Calculated properties

When gaseous HfH(vinyl)3 (name: hydridotrivinylhafnium) is calculated with binary-encounter-Bethe (BEB) theory on G0W0 levels//ωB97X-D3(BJ) (remark: not checked against measurements), the total cross section for ionization by electron impact at 10 eV is 0.0880 Å², the total cross section for ionization by electron impact at 12 eV is 1.82 Å², the total cross section for ionization by electron impact at 15 eV is 4.72 Å², the total cross section for ionization by electron impact at 20 eV is 9.59 Å², the total cross section for ionization by electron impact at 30 eV is 16.2 Å² and the total cross section for ionization by electron impact at 50 eV is 20.9 Å².
We ran LAK on r2SCAN geometries on an O atom (bonded to 4 In; 3.82 Å from the defect) at interstitial H (charge +1; as a hydroxyl; nearest metals In at 2.6 Å, In at 2.6 Å, In at 2.9 Å, In at 3.4 Å and In at 3.5 Å) in amorphous InZnO_x (In/Zn = 2/1) (remark: such values missed their lab check; a learned potential made the glass) and found that its ¹⁷O quadrupolar coupling constant C_Q is -1.80 MHz.
We ran HSE06 on a Si dangling bond (backed by three C) near the interface of Al2O3 on 4H-SiC(0001) (0.8 Å into the 4H-SiC from interface 1, the Si face, (0001), of 4H-SiC against Al2O3, total charge 0, reaction: Si• + HCl → Si-Cl + H) (remark: one path at one site in one model; the start was held apart, and is no minimum; the path dips below its end; not checked against measurements) and found that its E_FS − E_IS is -0.72 eV.
We ran r2SCAN on an O atom (bonded to 3 In; 2.98 Å from the defect) at an O vacancy holding two H (charge +2; as one H on metal and a hydroxyl; the missing O was bonded to 2 In and 2 Ga; nearest metals Ga at 1.9 Å, Ga at 2.4 Å, In at 2.5 Å, In at 3.0 Å and In at 3.4 Å) in non-crystalline In–Ga–Zn oxide with [In]:[Ga]:[Zn] = 2:3:1 (remark: not checked against measurements; a learned potential made the glass; without the cell's charged background, about 0.2 eV higher per unit of positive charge; with the core hole its sign may differ) and found that its ΔE_B(O 1s, initial state) with respect to the pristine-film O average is -0.17 eV and its initial-state O 1s core-level shift (CLS) from the same atom's binding energy in the pristine structure is 0.23 eV.
When the dissociation of BOC(CF3)(CHC(CF3)(O))* into hfac* and B* on Rh(100) (hfac: hexafluoroacetylacetonate) is calculated with optB88-vdW//rev-vdW-DF2 (remark: not checked against measurements), the Δ_rE for separately adsorbed species is 0.16 eV.
When the protonolysis reaction SiH2INH2(g) + NH3(g) → SiH2(NH2)2(g) + HI(g) is calculated with CCSD(T)//ωB97X-D3(BJ), the enthalpy of reaction at 298 K is 25.1 kJ/mol.
We ran LAK on r2SCAN geometries on an O atom (bonded to 3 Ga; 3.28 Å from the defect) at interstitial H (charge -1; as a hydroxyl; nearest metals Zn at 2.3 Å, Ga at 2.3 Å, Ga at 2.4 Å, Ga at 2.7 Å and Ga at 3.0 Å) in amorphous GaZnO_x (Ga/Zn = 5/1) (remark: such values missed their lab check; a learned potential made the glass; metals trap two of the electrons; includes a lasting rearrangement of the glass) and found that its ¹⁷O quadrupolar coupling constant C_Q is 5.08 MHz.
We ran r2SCAN on an In atom (bonded to 5 O; 3.81 Å from the defect) at an O vacancy (charge +2; the missing O was bonded to 1 In and 2 Ga; nearest metals Ga at 2.0 Å, Ga at 2.1 Å, In at 2.2 Å, Ga at 3.3 Å and Ga at 3.5 Å) in amorphous In-Ga oxide (In:Ga = 1:2) (remark: not checked against measurements; a learned potential made the glass; without the cell's charged background, about 0.2 eV higher per unit of positive charge; with the core hole its sign may differ) and found that its ΔE_B(In 1s, initial state) with respect to the pristine-film In average is -0.17 eV and its initial-state In 1s core-level shift (CLS) from the same atom's binding energy in the pristine structure is 0.01 eV.
We ran HSE06-D3(BJ) on r2SCAN+rVV10 geometries on a bilayer of BiTeBr (Te-Bi-Br from the bottom) in AbC CbA stacking (sites lettered from the bottom, anions in capitals) (remark: not checked against measurements; sensitive to the layer spacing, which this method didn't relax) and found that its ΔE vs. AbC AcB stacking is 133.57 meV per unit cell.
We ran PBEsol on HSE06 geometries on the carbon–copper complex (C_{O}–Cu_{i}) in low quartz (silicon(IV) oxide) (charge +2, spin 1/2, about C1 symmetry, nucleus: O with 2 Si at 1.69 to 1.70 Å and 1 Cu at 1.89 Å, 3.24 Å from the atom with the most spin) (remark: may be spin-contaminated) and found that its ¹⁷O hyperfine coupling (A_xx + A_yy + A_zz)/3 is 1.53 MHz, its ¹⁷O dipolar hyperfine coupling T (A∥ = a_iso + 2T) is 0.93 MHz, its electric quadrupole interaction constant eQV_zz/h of O-17 is 5.64 MHz and its atomic spin population (Voronoi partitioning) is -0.005 electrons.
We ran rev-vdW-DF2//r2SCAN+rVV10 on the etch step (*Ge)GeF3 + H2O(g) → *GeH + GeF3(OH)(g) (H2O breaking the last Ge-Ge back bond; once the site has reacted with 2 F2) on F/Ge(111) at a coverage of one F on every top-layer Ge atom (1.25 nm² slab model) (remark: not checked against measurements; an adsorbed atom starts beneath the surface) and found that its initial-state adsorption energy E_ad (negative for binding) is -0.68 eV.
We ran PBEsol + non-self-consistent spin-orbit coupling on rescaled r2SCAN geometries on a free-standing 1.12 nm thick (110) film of trimolybdenum silicide [Pm-3n] (13 atomic layers, Si-terminated on both sides, T = 300 K, transport along [001]) (remark: not checked against measurements) and found that its ballistic-limit G/W is 7.55 G₀/nm, its ballistic conductance per unit area is 0.523 ×10¹⁵ S/m², its area-normalized ballistic conductance relative to bulk is 0.650 and its relative conductivity σ/σ_bulk (constant-τ approximation, same τ for both) is 0.411.
We ran r2SCAN with HSE06 band edges on Ir on Al's site in Ga7AlAs8 [F-43m] (an ordered alloy) (remark: spin-orbit coupling matters here, and is left out; less sure for a partly filled d or f shell; a lower state may be missing) and found that its (0/+1) defect level above the top of the valence band is 0.68 eV, its (0/+1) defect level below the bottom of the conduction band is 0.80 eV, its (-1/0) defect level above the top of the valence band is 0.98 eV and its (-1/0) defect level below the bottom of the conduction band is 0.51 eV.
When F trapped at a vacancy of N in NbN [P-6m2] is calculated with PBEsol on rescaled r2SCAN geometries (remark: not checked against measurements), the log₁₀(N_vac/N_host) for a trapped F fraction of 0.5 at T = 100 °C is -52.8, the log₁₀(N_vac/N_host) for a trapped F fraction of 0.5 at T = 400 °C is -29.6 and the log₁₀(N_vac/N_host) for a trapped F fraction of 0.5 at T = 800 °C is -18.9.
When indium metal [I4/mmm] (bct structure, shear on the (011) plane in the [11-1] direction, remaining stresses relaxed to zero) is calculated with r2SCAN (remark: in r2SCAN the structure is unstable, or nearly so, even before it's strained), the normal strain ε_n across the shear plane at γ = 4.8% is 0.0 %.
When an In atom (bonded to 6 O at 2.10 to 2.29 Å) (the lower in coupling of 2 such) in amorphous InZnO_x (In/Zn = 5/1) (pristine, quenched model 6) is calculated with r2SCAN with semicore states (remark: such values missed their lab check, which had only other elements; a learned potential made the glass), the ¹¹⁵In quadrupolar coupling constant C_Q is -156 MHz.
We ran r2SCAN on interstitial O in amorphous InGaZnO4 (at a site where it rests at charge 0 as a peroxide ion, with O bonded to Ga at 2.04 Å, Zn at 2.16 Å, In at 2.27 Å, and O bonded to Ga at 2.06 Å, Ga at 2.15 Å, In at 2.42 Å, Fermi level at the conduction band minimum, against ½O2) (remark: a learned potential made the glass; not checked against measurements, and a related check on crystals missed; one site in one model; includes a lasting rearrangement of the glass) and found that its ΔE_f (charge -2) is -1.09 eV.
We ran r2SCAN+rVV10 on a gain peak (mostly the umbrella of CH3 bonded to Si) in the infrared difference spectrum (after less before, reacting groups only, field normal to the surface, 20 cm-1 line width) of the step SiMe3(NMe2) → SiMe3* + NMe2* on bare Ag(111) (1.2 nm² cell) (remark: not checked against measurements; the product may have lower forms) and found that its IR intensity gained per cell (single-line equivalent at equal height) is 1.1 km/mol.
When P diffusion into the Co/Si-terminated CoSi2(110) surface (1.2 P atoms per nm², from the lowest-energy adsorption site to the lowest-energy subsurface site at depth ≤ 2.15 Å) is calculated with r2SCAN+rVV10 + harmonic transition-state theory on rescaled rev-vdW-DF2 geometries and vibrations (remark: not checked against measurements; the saddle leads to a state with a displaced host atom), the decimal logarithm of the rate constant k in reciprocal seconds at 200 °C is -29.0, the decimal logarithm of the rate constant k in reciprocal seconds at 300 °C is -21.7 and the decimal logarithm of the rate constant k in reciprocal seconds at 400 °C is -16.6.
When interstitial Pt in CaF2 [Fm-3m] is calculated with DD-RSH-CAM (remark: a lower state may be missing; a further charge may be stable; this method missed its lab check), the minimum stable charge state is -2 e.
When the transition state of the gas-phase protolysis Ir(hfac)(CO)2 + HCl → IrCl(CO)2 + Hhfac (singlet path; Hhfac: hexafluoroacetylacetone (enol), hfac: hexafluoroacetylacetonate) is calculated with ωB97X-D3(BJ), the unsigned imaginary frequency ν_i is 104 1/cm and the sum of Hirshfeld charges on the atoms of the first reactant is -0.19 e.
We ran r2SCAN on HSE06 geometries on zirconium-site niobium (Nb_{Zr}) in monoclinic zirconium(IV) oxide (charge 0, spin 1/2, about C1 symmetry, nucleus: O with 1 Nb at 2.00 Å and 2 Zr at 2.10 to 2.15 Å, 2.0 Å from the atom with the most spin) and found that its atomic spin population (Voronoi partitioning) is 0.025 electrons.
We ran RPBE on r2SCAN+rVV10 geometries on an orthorhombic (Pca2_1) Hf0.5Zr0.5O2(001) ferroelectric capacitor with Mo(110) electrodes at zero bias (8 cation planes thick, ordered alloy, bcc Mo strained to fit the film, abrupt single-domain model, polarization counted from cubic fluorite, with V in place of all the outermost cations and 1/2 O added for each outermost cation at its top interface) (remark: not checked against measurements; sensitive to spin; such voltages were far off in lab checks, mostly with the wrong sign) and found that its V_built-in (top-electrode minus bottom-electrode electron barrier, zero electric displacement) is 0.64 V.
We ran LDA on r2SCAN+rVV10 geometries on a ferroelectric Pca2_1 HfO2(001) film sandwiched between Ti-terminated TiN(111) electrodes under short-circuit conditions (8 cation planes thick, rock-salt TiN strained to fit the film, abrupt single-domain model, polarization counted from cubic fluorite, with 1/2 O removed for each outermost cation at its top interface, polarized away from the top interface) (remark: not checked against measurements; includes any change in the interface's reconstruction) and found that its O extraction energy from the stoichiometric interface (μ_O from O2 at 0 K, no correction applied) is 5.94 eV per O removed.
When an Ga atom dissolved interstitially in amorphous TaN (initial guess: largest voids, structure relaxed, mean across sites) is calculated with RPBE on r2SCAN geometries (remark: the same calculation in r2SCAN missed its lab check; a learned potential made the glass; the glass settled further at some sites; an estimate, as the glass settled further at some sites; single hops understate the barrier to diffusion), the E_sol at the TS of the minimum-barrier hop (vs. bulk Ga) is 3.04 eV.
We ran rev-vdW-DF2//r2SCAN+rVV10 on the etch step SF4(g) → 2 F (each on 1 Hf) + SF2 (on 1 O), with the surface's O-Hf formed, and Hf-O and Hf-O parted (SF4 breaking its S-F bond) on uncovered amorphous HfO2 surface (A = 1.19 nm² per surface cell) (remark: not checked against measurements; one patch of a glass that a learned potential made) and found that its energy of the product relative to the separated reactants is -3.27 eV.
We ran rev-vdW-DF2 on the band of the O-H stretch of weakly hydrogen-bonded OH bonded to Si (one mode per cell) at the reacting site after the step O-H* + SiMe3(NMe2) → O-SiMe3* + HNMe2 on OH-functionalized 4H-SiC(0001) with one group per top-layer Si atom (A_cell = 1.0 nm²) (remark: not checked against measurements; an idealized termination; the product may have lower forms) and found that its per-cell infrared absorption intensity for light polarized normal to the surface is 17 km/mol.
We ran r2SCAN+rVV10//rev-vdW-DF2 on the reaction Al(CH3)* → Al* + CH3* on Al-terminated Al3Ti(110) precovered with 5.7 Al(CH3) per nm² (lateral cell area: 1.4 nm²) (remark: the same calculation in rev-vdW-DF2 missed its lab check on clean surfaces' barriers; the layer has a lower arrangement that the search missed; the barrier may be too high, as the path starts above the reactants' lowest state; the saddle has no imaginary mode on a rigid slab; the search may have missed a lower arrangement of the layer) and found that its activation barrier relative to the adsorbed reactant is 0.82 eV and its ΔΔE_TS (covered − clean, each vs. gas phase) is -0.15 eV.
We ran r2SCAN+rVV10 on Mn-doped wurtzite ZnO with Mn on 25% of cation sites (cell relaxed to zero stress, single Zn36Mn12O48 SQS, lowest-energy polarization inversion path found with no imposed uniformity, 48 f.u.) (remark: an electronic state is unsure) and found that its V‡ per cation site is 24.56 Å³ and its axial ratio c/a at the transition state is 1.587.
We ran LDA on zb-AlN:Y with Y on 25% of cation sites (zero stress, one Al36Y12N48 special quasirandom structure (SQS)) (remark: not checked against measurements) and found that its total energy difference with respect to the wurtzite phase is 20.3 meV per formula unit.
When an In atom (bonded to 6 O at 2.14 to 2.37 Å) in amorphous InZnO_x (In/Zn = 1/1) (pristine, quenched model 6) is calculated with LAK on r2SCAN geometries (remark: such values missed their lab check, which had only other elements; a learned potential made the glass), the ¹¹⁵In quadrupolar coupling constant C_Q is -109 MHz.
We ran rev-vdW-DF2 on the band of the W-C stretch of C bonded to O and W (2 modes per cell) at the reacting site after the step W(CO)6 → W(CO)5* + CO* on clean Ru(0001) (A_cell = 1.0 nm²) (remark: not checked against measurements; the product may have lower forms) and found that its per-cell infrared absorption intensity for light polarized normal to the surface is 4.9 km/mol.